Calculated properties

r²SCAN+rVV10 with independent particles and HSE06's gap run on orthorhombic BrClSn (Pnma) finished: ion-clamped dielectric constant within the independent-particle approximation (IPA) = 5.49, Abbe number Vd = 14.4, spread of the absorption onset energy E_onset between polarisations = 0.30 eV, theoretical maximum solar cell efficiency for a film 500 nm thick = 0.2 %, optical absorption coefficient α at 589 nm = 0.00 per μm
r²SCAN with independent particles and rev-vdW-DF2's gap run on monoclinic InSe finished: ion-clamped dielectric constant within the independent-particle approximation (IPA) = 12.56, spread of the absorption onset energy E_onset between polarisations = 0.33 eV [measured: InSe (phase not stated): electronic permittivity = 6.2 (in the basal plane)]
r²SCAN+rVV10 with independent particles and HSE06's gap run on orthorhombic CuKS (Pnma) finished: ion-clamped dielectric constant within the independent-particle approximation (IPA) = 3.78, Abbe number Vd = 8.3, spread of the absorption onset energy E_onset between polarisations = 0.77 eV, theoretical maximum solar cell efficiency for a film 500 nm thick = 4.8 %, optical absorption coefficient α at 589 nm = 0.00 per μm
r²SCAN+rVV10 with independent particles and r²SCAN+rVV10's gap run on rhombohedral As2K4Zn (R-3m) finished: ion-clamped dielectric constant within the independent-particle approximation (IPA) = 5.47, spread of the absorption onset energy E_onset between polarisations = 0.24 eV
r²SCAN+rVV10 with independent particles and HSE06's gap run on orthorhombic OSn (Cmcm), gap: HSE06, wavelength: 589, thickness: 500 finished: ion-clamped dielectric constant within the independent-particle approximation (IPA) = 4.88
r²SCAN+rVV10 with independent particles and G0W0's gap run on NaInTe2 (I4/mcm) finished: ion-clamped dielectric constant within the independent-particle approximation (IPA) = 7.68, spread of the absorption onset energy E_onset between polarisations = 0.19 eV
r²SCAN+rVV10 with independent particles and HSE06's gap run on monoclinic O8P2W (C2/m) finished: ion-clamped dielectric constant within the independent-particle approximation (IPA) = 3.48, Abbe number Vd = 27.1, optical absorption coefficient α at 589 nm = 0.00 per μm
r²SCAN with independent particles and r²SCAN's gap run on tetragonal Ca2H5Rh (I4mm) finished: ion-clamped dielectric constant within the independent-particle approximation (IPA) = 7.12, spread of the absorption onset energy E_onset between polarisations = 0.14 eV
an independent-particle absorption spectrum (r²SCAN+D4, shifted to HSE06's gap) run on orthorhombic Br2O2U (Cmmm) finished: ion-clamped dielectric constant within the independent-particle approximation (IPA) = 3.63, IPA birefringence Δn(0) in the static limit = 0.172, independent-particle refractive index in the long-wavelength limit = 1.91, Abbe number Vd = 15.0, calculated energy of the absorption threshold above the fundamental gap = 0.25 eV
an independent-particle absorption spectrum (r²SCAN+rVV10, shifted to HSE06's gap) run on orthorhombic Cs2CuS4V (Fddd) finished: ion-clamped dielectric constant within the independent-particle approximation (IPA) = 4.90, IPA birefringence Δn(0) in the static limit = 0.258, independent-particle refractive index in the long-wavelength limit = 2.21, spread of the absorption onset energy E_onset between polarisations = 0.13 eV, calculated energy of the absorption threshold above the fundamental gap = 0.37 eV
r²SCAN+rVV10 with independent particles and HSE06's gap run on monoclinic AuKS2 (C2/m) finished: ion-clamped dielectric constant within the independent-particle approximation (IPA) = 5.75, spread of the absorption onset energy E_onset between polarisations = 2.34 eV, theoretical maximum solar cell efficiency for a film 500 nm thick = 6.7 %, optical absorption coefficient α at 589 nm = 0.00 per μm